First-principles data

formula, space group, functional, D(E) averaged from about 0.2 eV below to about 0.2 eV above EF [states/eV per atom]
Ag₃Cu₂NiIn₂, R3m, LAK, 0.275